[DFT (PBE)] wulfenite (PbMoO₄) in I4₁/a, (0 0 1) surface, 6.0 Å thick: electron affinity = 3.81 eV
[RPBE] CSi₃ in P3m1, (112̄0) surface, 3.4 Å thick: electron affinity = 4.36 eV
[HSE06 hybrid DFT] YGaAl₂N₄ in C2/m, (0 1 0) surface, 7.7 Å thick: electron affinity = 4.03 eV
[DFT (PBE)] InAlPAs in R3m, (112̄0) surface, 8.2 Å thick: electron affinity = 3.94 eV